hydroxylated anatase TiO2(001) at a terminal OH coverage of 4.7 nm⁻², surface O atom (bonded to H and Ti, and to Zr of the adsorbate; donating an H bond to O; 0.1 Å below the adsorbate-free surface's top heavy atom) beside reacted Zr(NMe2)4 (turned into C8H26N4Zr (with H2 from the slab, on O)), adsorbed at an areal density of 0.78/nm²; r2SCAN on r2SCAN+rVV10 geometries (remark: the real surface's full reconstruction is left out; other products may be lower); Bader charge of O (ground state) -1.29 e; Bader charge of O (with the core hole, counting its charge) -0.83 e
Nb4N3 in I4/mmm, interstitial O, another low site, O next to 6 Nb, 2.07 Å from the nearest ideal Nb site; DFT-r2SCAN; Bader charge of O -1.39 e; Bader volume of O 10.7 Å³
adsorbate-free W (110) facet, O atom (bonded to C, and to 2 W of the surface) of intact adsorbed RuCpEt(CO)2, adsorbed at an areal density of 0.88/nm²; r2SCAN on r2SCAN+rVV10 geometries; Bader charge of O (ground state) -1.16 e; Bader charge of O (with the core hole, counting its charge) -0.77 e; adsorbate's gain of Bader electrons with the core hole (which overstates the charge transfer) 0.80
ordered Hf0.5Zr0.5O2 in Pc, #7, defect pair of a tantalum-on-hafnium substitution and a strontium-on-hafnium substitution, polar orthorhombic phase, Hf and Zr in alternate (001) planes, charge -1, atom: O with 1 Ta at 1.86 Å, 1 Zr at 2.19 Å and 1 Sr at 2.44 Å, 1.9 Å from the defect; DFT-r2SCAN; Bader charge of O (ground state) -1.22 e; change in the Bader charge of O (from the perfect crystal) 0.10 e
β-gallium oxide, defect pair of a sulfur-on-oxygen substitution and a magnesium-on-gallium substitution, charge state +3, O site with 3 Ga neighbours at 1.84–1.94 Å and Ga site with 6 O neighbours at 1.94–2.07 Å; DFT-r2SCAN; Bader charge of O (one atom 1.8 Å from the defect's centre) -1.26 e; Bader charge of O (one atom 2.3 Å from the defect's centre) -1.33 e; Bader charge of O (one atom 2.4 Å from the defect's centre) -1.35 e; Bader charge of O (one atom 2.5 Å from the defect's centre, the lower in value of 2 sorts there) -1.35 e; Bader charge of O (one atom 2.5 Å from the defect's centre, the higher in value of 2 sorts there) -1.26 e; Bader charge of Ga (one atom 2.8 Å from the defect's centre) 1.95 e
hydroxyl-covered monoclinic ZrO2(001) with a bridging OH density of 7.5 × 10¹⁴ cm⁻², surface O atom (bonded to H and 2 Zr; accepting an H bond from O, donating an H bond to O; 0.2 Å below the adsorbate-free surface's top heavy atom) beside reacted acetylacetone (enol) (split into C5H7O2 (on Zr) and H (on O)), adsorbed at an areal density of 0.93/nm²; r2SCAN on r2SCAN+rVV10 geometries (remark: other products may be lower); Bader charge of O (ground state) -1.37 e; Bader charge of O (with the core hole, counting its charge) -0.86 e
alpha-quartz germanium dioxide in P3121, #152, defect pair of a missing germanium atom and a phosphorus-on-germanium substitution, defect charge of -1; DFT-r2SCAN; Bader charge of O (one atom 1.3 Å from the defect's centre) -0.57 e; Bader charge of O (one atom 1.6 Å from the defect's centre) -1.48 e; Bader charge of O (one atom 2.3 Å from the defect's centre) -0.62 e; Bader charge of O (one atom 2.7 Å from the defect's centre) -1.23 e; Bader charge of Ge (one atom 2.9 Å from the defect's centre) 2.49 e; Bader charge of O (one atom 3.1 Å from the defect's centre) -1.26 e
α-cristobalite SiO2 (101) with silanol number αOH = 4.9 nm⁻² (single silanols), surface O atom (bonded to H and Si, and to Al of the adsorbate; level with the adsorbate-free surface's top heavy atom) beside intact adsorbed Al(OEt)3, adsorbed at an areal density of 0.61/nm²; r2SCAN on r2SCAN+rVV10 geometries; Bader charge of O (ground state) -1.54 e; Bader charge of O (with the core hole, counting its charge) -1.07 e
alpha-Al2O3 in R-3c, Cl on O's site next to Mg on Al's site, charge 0; DFT-r2SCAN; Bader charge of O (mean over 3 atoms 2.1 Å from the defect's centre) -1.65 e; Bader charge of O (one atom 2.2 Å from the defect's centre) -1.65 e; Bader charge of Al (one atom 2.3 Å from the defect's centre) 2.50 e; Bader charge of Al (one atom 2.4 Å from the defect's centre) 2.49 e; Bader charge of O (one atom 2.8 Å from the defect's centre) -1.67 e; Bader charge of O (one atom 3.0 Å from the defect's centre) -1.65 e
hexagonal lanthanum oxide in P-3m1, #164, defect pair of a zirconium-on-lanthanum substitution and an aluminum-on-lanthanum substitution, defect charge of +1; DFT-r2SCAN; Bader charge of O (one atom 3.8 Å from the defect's centre) -1.40 e; Bader charge of La (one atom 4.2 Å from the defect's centre) 2.09 e; Bader charge of O (mean over 2 atoms 4.4 Å from the defect's centre) -1.38 e; Bader charge of La (one atom 4.9 Å from the defect's centre) 2.09 e; Bader charge of O (one atom 5.3 Å from the defect's centre) -1.40 e
W(110)/monoclinic HfO2(010)/W(110) with an excess of 5.6 O atoms nm⁻², O atom (bonded to 3 Hf at 2.04 to 2.09 Å; 3.0 Å from the defect's centre; 4.4 Å into the monoclinic HfO2(010) from the electrode's outer plane) at Si on Hf's site (2.0 Å into the monoclinic HfO2(010) from the electrode's outer plane) in a stack; DFT-r2SCAN (remark: one small model of the interface; includes a wider rearrangement of the stack); Bader charge of O (ground state) -1.31 e; gain of electrons on the atom with a core hole (in the bands within about 1 eV of the Fermi level) 0.00
monoclinic HfO2 in P21/c, Sn on Hf's site next to W on Hf's site, charge +2; DFT-r2SCAN; Bader charge of O (one atom 3.0 Å from the defect's centre, the higher in value of 2 sorts there) -1.18 e; Bader charge of O (one atom 3.1 Å from the defect's centre) -1.28 e; Bader charge of Hf (one atom 3.2 Å from the defect's centre) 2.66 e; Bader charge of O (one atom 3.2 Å from the defect's centre) -1.29 e; Bader charge of O (one atom 3.7 Å from the defect's centre) -1.25 e; Bader charge of O (one atom 3.8 Å from the defect's centre) -1.34 e
OH- and H-passivated Si(100)-2×1 (one of each per dimer, OH lining one side of the row and H the other), O atom (in C3HCoNO4; bonded to C; accepting an H bond from O; one of 3 alike) of reacted Co(CO)3(NO) (turned into C3HCoNO4 (with H from the slab, on Si)), adsorbed at an areal density of 0.85/nm²; r2SCAN on r2SCAN+rVV10 geometries (remark: the surface is metastable, as it has a lower form; other products may be lower); Bader charge of O (ground state) -1.18 e; Bader charge of O (with the core hole, counting its charge) -0.70 e; adsorbate's gain of Bader electrons with the core hole (which overstates the charge transfer) 0.34; range of the initial-state O 1s shifts over the like atoms (highest less lowest) 0.19 eV
InGaZnO4 (amorphous, 6.9 surface OH per nm²), surface O atom (bonded to H and 2 Zn, and to Pt of the adsorbate; donating an H bond to O; 0.1 Å below the adsorbate-free surface's top heavy atom) beside intact adsorbed Pt(MeCp)Me3, adsorbed at an areal density of 0.86/nm²; r2SCAN on r2SCAN+rVV10 geometries (remark: one small patch, and a learned potential made the glass; the surface is metastable, as it has a lower form; partly dissociated, with a bond stretched by over 18%; a bond of the surface opens); Bader charge of O (ground state) -1.27 e; Bader charge of O (with the core hole, counting its charge) -1.04 e
bare cubic TaN(100), distorted, O atom (bonded to H and C, and to Ta of the surface) of intact adsorbed EtCOOH, coverage 0.65 per nm²; r2SCAN on r2SCAN+rVV10 geometries (remark: the thin slab distorts; the surface is metastable, as it has a lower form; at best metastable, as a reacted form is lower); Bader charge of O (ground state) -1.18 e; Bader charge of O (with the core hole, counting its charge) -0.82 e; adsorbate's gain of Bader electrons with the core hole (which overstates the charge transfer) 0.59
amorphous SiO2 between TiN(001) electrodes with 1.7 more O per nm², O atom (bonded to 2 Si at 1.62 to 1.65 Å with an angle of 127°; 2.8 Å from the defect's centre; 4.3 Å into the amorphous SiO2 from the electrode's outer plane) at N on O's site (1.9 Å into the amorphous SiO2 from the electrode's outer plane) in a stack; DFT-r2SCAN (remark: one small model of the interface); Bader charge of O (ground state) -1.67 e; gain of electrons on the atom with a core hole (in the bands within about 1 eV of the Fermi level) 0.00
BaZrO3 in Pm-3m, cubic perovskite structure; DFT-r2SCAN; Bader charge of O (on the site beside 2 Zr) -1.40 e; Bader charge of Ba (on the site beside 12 O) 1.58 e; Bader charge of Zr (on the site beside 6 O) 2.64 e
zinc-blende ZnS(110), with one H2S for each top Zn, a third of them split into SH and H, O atom (bonded to S and Zn of the surface) of reacted O3 (split into HO2 (with H from the slab, on S) and HOS (with SH from the slab, on Zn)), coverage 0.82 per nm²; r2SCAN on r2SCAN+rVV10 geometries (remark: the surface is metastable, as it has a lower form; other products may be lower); Bader charge of O (ground state) -1.30 e; Bader charge of O (with the core hole, counting its charge) -0.77 e; adsorbate's gain of Bader electrons with the core hole (which overstates the charge transfer) 0.31
bare GaN (10-10) substrate, O atom (bonded to N and Ga of the surface) of adsorbed atomic O, adsorbed at an areal density of 1.01/nm²; r2SCAN on r2SCAN+rVV10 geometries; Bader charge of O (ground state) -0.74 e; Bader charge of O (with the core hole, counting its charge) -0.44 e; adsorbate's gain of Bader electrons with the core hole (which overstates the charge transfer) 0.70
bare Cu2O (111) substrate, surface O atom (bonded to H and 3 Cu; 0.2 Å below the adsorbate-free surface's top heavy atom) beside intact adsorbed HCOOH, adsorbed at an areal density of 0.81/nm²; r2SCAN on r2SCAN+rVV10 geometries (remark: another termination may be more stable; the surface is metastable, as it has a lower form; partly dissociated, with a bond stretched by over 18%; includes a rearrangement of the slab); Bader charge of O (ground state) -1.14 e; Bader charge of O (with the core hole, counting its charge) -0.75 e
clean Y2O3(111) (bixbyite, space group Ia-3), O atom (bonded to Mo) of intact adsorbed MoO2Cl2, adsorbed at an areal density of 0.52/nm²; r2SCAN on r2SCAN+rVV10 geometries (remark: partly dissociated, with a bond stretched by over 18%; at best metastable, as a reacted form is lower; less sure, as electrons probably drifted into a level that the hole pulls down); Bader charge of O (with the core hole, counting its charge) -0.49 e; adsorbate's gain of Bader electrons with the core hole (which overstates the charge transfer) 0.41
α-SnO in P4/nmm, Y on Sn's site next to Y on Sn's site, charge +2, atom: O with 2 Y at 2.12 to 2.19 Å, 1 Sn at 2.20 Å and 1 O at 2.70 Å, part of the defect; DFT-r2SCAN; Bader charge of O (ground state) -1.41 e; change in the Bader charge of O (from the perfect crystal) -0.09 e
bare TiN(100), O atom (bonded to C and Si, and to Ti of the surface; O-C 1.41 Å, O-Si 1.83 Å, O-surface Ti 2.07 Å; one of 2 alike) of intact adsorbed Si(nPr)(OMe)3, coverage 0.56 per nm²; r2SCAN on r2SCAN+rVV10 geometries (remark: the hole is probably overscreened in this small cell); Bader charge of O (with the core hole, counting its charge) -0.80 e; adsorbate's gain of Bader electrons with the core hole (which overstates the charge transfer) 0.35
NbN in P-6m2, O migration by the interstitial mechanism, at the highest saddle for diffusion in three dimensions, O next to 1 N and 2 Nb; DFT-r2SCAN; Bader charge of O -1.01 e; Bader volume of O 7.6 Å³